[DFT-r2SCAN] an O vacancy with added N near the interface of SiO2 on the polar faces of 4H-SiC, 0.7 Å into the amorphous SiO2 from interface 2, the C face, (000-1), of 4H-SiC against SiO2 (remark: one site in one model; the same calculation in HSE06 missed its lab check): transition level above valence band of 4H-SiC (+1/0) = 0.37 eV, transition level above valence band of 4H-SiC (0/-1) = 1.67 eV